DFT results

Al3Ru2 (space group I4/mmm, No. 139), freestanding 1.34-nm-diameter nanowire oriented along the [100] direction, 32 atoms per repeat, as Al19Ru13, in a competing nonmagnetic state
functional: RPBE on rescaled r2SCAN geometries
remark: its moments gain little, and may vanish with more k-points
relative energy per 32-atom cell (above its spin state with moments of up to 0.13 μB that sum to 0.17 μB): 0.001 eV